According to PET-OMAD-S (machine-learned potential), the (110) surface of Heusler TiAlRu2 in Fm-3m (4.3 Å film) has a surface energy of 2.54 J m-2.